First-principles data

Task: estimate the optB88-vdW//rev-vdW-DF2 result for the reaction N2H4* → 2 NH2* on Ir(211) precovered with 1.6 hfac per nm² (1.82 nm² cell, hfac: hexafluoroacetylacetonate) (remark: the same calculation in rev-vdW-DF2 missed its lab check on clean surfaces' barriers; the clean surface's cell may differ in width).
Answer: energy of the transition state less that on the clean surface, both relative to the gas -0.59 eV

Task: estimate the optB88-vdW//rev-vdW-DF2 result for the surface reaction SiH<sub>2</sub>I<sub>2</sub>_ad → SiH<sub>2</sub>I_ad + I_ad on Si-terminated NiSi<sub>2</sub>(111) in the presence of 8.7 coadsorbed Cl per nm² (surface cell area 1.15 nm²) (remark: the same calculation in rev-vdW-DF2 missed its lab check on clean surfaces' barriers; the barrier may be too high, as the path starts above the reactants' lowest state; the surface itself rearranges; the layer rearranges into a higher form than its reference, and a lower one may exist; it binds differently on the clean surface).
Answer: energy of the transition state less that on the clean surface, both relative to the gas 2.39 eV

Task: estimate the r2SCAN+rVV10//rev-vdW-DF2 result for the reaction Ti(N(CH3)2)2Cl2* → Ti(CH3NCH2)(N(CH3)2)Cl2* + H* on Si-terminated C54-TiSi2(111) precovered with 13.9 H per nm² (surface cell area 1.36 nm²) (remark: the same calculation in rev-vdW-DF2 missed its lab check on clean surfaces' barriers; the surface itself rearranges; may include a further rebuilding of the surface; it binds differently on the clean surface).
Answer: energy of the transition state less that on the clean surface, both relative to the gas 1.29 eV

Q: What does r2SCAN+rVV10//rev-vdW-DF2 give for the reaction Rh(hfac)(CO)2* → Rh(CO)2* + hfac* on Rh(111) precovered with 11.4 Al per nm² (1.57 nm² cell, hfac: hexafluoroacetylacetonate) (remark: the same calculation in rev-vdW-DF2 missed its lab check on clean surfaces' barriers; the layer has a lower arrangement that the search missed; the surface itself rearranges; the search may have missed a lower arrangement of the layer; the slab's lower magnetic state isn't used; it binds differently on the clean surface)?
A: The energy of the transition state less that on the clean surface, both relative to the gas is -2.18 eV.

Task: estimate the r2SCAN+rVV10//rev-vdW-DF2 result for the surface reaction TaCl<sub>5</sub>* + Al* ⟶ TaCl<sub>4</sub>* + AlCl* over Al-terminated Al<sub>3</sub>Ta(110) with 17.2 nm⁻² of preadsorbed Al (surface cell area 1.4 nm²) (remark: the same calculation in rev-vdW-DF2 missed its lab check on clean surfaces' barriers).
Answer: energy of the transition state less that on the clean surface, both relative to the gas 0.84 eV

Task: estimate the r2SCAN+rVV10//rev-vdW-DF2 result for MoOCl<sub>4</sub>* dissociation into MoOCl<sub>3</sub>* and Cl* on the Si-terminated (112) surface of tetragonal MoSi<sub>2</sub> with 7.3 preadsorbed H atoms per nm² (surface cell area 1.24 nm²) (remark: the same calculation in rev-vdW-DF2 missed its lab check on clean surfaces' barriers; the saddle has no imaginary mode on a rigid slab; the surface itself rearranges; the layer rearranges into a higher form than its reference, and a lower one may exist).
Answer: energy of the transition state less that on the clean surface, both relative to the gas 0.67 eV

Q: What does r2SCAN+rVV10//rev-vdW-DF2 give for the reaction Ru(acac)3* → Ru(CH3C(O)CC(CH3)O)(acac)2* + H* on Al-terminated RuAl(100) precovered with 11.2 H per nm² (1.61 nm² cell, acac: acetylacetonate) (remark: the same calculation in rev-vdW-DF2 missed its lab check on clean surfaces' barriers; the barrier may be far too high, as the path may not begin at the reactant's lowest pose; it binds differently on the clean surface)?
A: The energy of the transition state less that on the clean surface, both relative to the gas is -1.54 eV.

Task: estimate the optB88-vdW//rev-vdW-DF2 result for the reaction SiH<sub>3</sub>N(CH<sub>3</sub>)<sub>2</sub>* → N(CH<sub>3</sub>)<sub>2</sub>* + SiH<sub>3</sub>* on Si-terminated tetragonal WSi<sub>2</sub>(112) precovered with 18.5 W per nm² (surface cell area 1.24 nm²) (remark: the same calculation in rev-vdW-DF2 missed its lab check on clean surfaces' barriers; the barrier may be too high, as the path starts above the reactants' lowest state; the layer is metastable; it binds differently on the clean surface; further bonds break past the saddle).
Answer: energy of the transition state less that on the clean surface, both relative to the gas -2.02 eV

Q: What does r2SCAN+rVV10//rev-vdW-DF2 give for the surface reaction NbCl<sub>5</sub>* + Si* ⟶ NbCl<sub>4</sub>* + SiCl* over Si-terminated NbSi<sub>2</sub>(10-12) with 13.7 nm⁻² of preadsorbed Si (surface cell area 1.53 nm²) (remark: the same calculation in rev-vdW-DF2 missed its lab check on clean surfaces' barriers; the layer has a lower arrangement that the search missed; the clean surface was searched harder than the layer)?
A: The energy of the transition state less that on the clean surface, both relative to the gas is 0.97 eV.

Task: estimate the r2SCAN+rVV10//rev-vdW-DF2 result for dissociation of adsorbed O<sub>2</sub> into 2 adsorbed O on Ru(10-15) precovered with 2.4 N,N'-dimethylacetamidinate per nm² (1.69 nm² cell, Me-amd: N,N'-dimethylacetamidinate) (remark: the same calculation in rev-vdW-DF2 missed its lab check on clean surfaces' barriers; the clean surface's cell may differ in width).
Answer: energy of the transition state less that on the clean surface, both relative to the gas 0.30 eV

Q: What does RPBE//rev-vdW-DF2 give for the dissociation of adsorbed (CH<sub>3</sub>)<sub>3</sub>CNH<sub>2</sub> into adsorbed (CH<sub>3</sub>)<sub>3</sub>CNH and H on Mo(110) with 2.3 preadsorbed Cp ligands per nm² (surface cell area 1.75 nm²) (remark: the clean surface's cell may differ in width)?
A: The energy of the transition state less that on the clean surface, both relative to the gas is 0.85 eV.

Task: estimate the r2SCAN+rVV10//rev-vdW-DF2 result for the reaction Si3H8* + F* → SiH3SiH2SiH2* + HF* on Si-terminated PtSi(011) (axes b < a < c) precovered with 5.1 F per nm² (surface cell area 1.58 nm²) (remark: the same calculation in rev-vdW-DF2 missed its lab check on clean surfaces' barriers; the clean surface's value is doubtful).
Answer: energy of the transition state less that on the clean surface, both relative to the gas 1.33 eV